First-principles data

Calculations on CdBe4S2Se3 in Imm2 (-3% uniaxial strain along [010]) with PBEsol yield a ΔE vs. the undeformed cell of 6.208 meV/atom and an axial stress under uniaxial loading (tensile positive) of -3.851 GPa. With r2SCAN+rVV10, we obtain for SnGe3SeTe3 in Pm (-1.5% biaxial strain in the (001) plane) a ΔE vs. the undeformed cell of 3.177 meV/atom and an average in-plane normal stress (+ tensile, − compressive) of -1.224 GPa. With PET-OMAD-S (machine-learned potential), we obtain for Rh4Bi4Se3S in R3 (+0.8% uniaxial strain along [11-20]) a ΔE vs. the undeformed cell of 0.571 meV/atom and an axial stress under uniaxial loading (tensile positive) of 1.105 GPa. With PBEsol+D3(BJ), we obtain for SrCO3 in R3m (+2% uniaxial strain along [1-100], other dimensions held) a ΔE vs. the undeformed cell of 2.554 meV/atom and an axial stress under uniaxial loading (tensile positive) of 3.298 GPa. With PBEsol, we obtain for Ga2S2Se in Cc (-2% biaxial strain in the (001) plane) a ΔE vs. the undeformed cell of 4.035 meV/atom and an average in-plane normal stress (+ tensile, − compressive) of -1.549 GPa. With r2SCAN+D3(BJ), we obtain for cesium potassium silver oxide (CsKAg2O4) in C2 (-3% biaxial strain in the (001) plane, other dimensions held) a ΔE vs. the undeformed cell of 7.767 meV/atom and an average in-plane normal stress (+ tensile, − compressive) of -2.039 GPa. Calculations on strontium bismuth oxide (Sr2Bi2O7) in Imma (+1% biaxial strain in the (010) plane) with MACE-MPA-0 (machine-learned potential) yield a ΔE vs. the undeformed cell of 1.586 meV/atom and an average in-plane normal stress (+ tensile, − compressive) of 1.585 GPa. With Stillinger-Weber (force field), we obtain for ordered HgSe0.75S0.25 in Amm2 (-4.5% uniaxial strain along [010]) a ΔE vs. the undeformed cell of 9.955 meV/atom and an axial stress under uniaxial loading (tensile positive) of -2.440 GPa.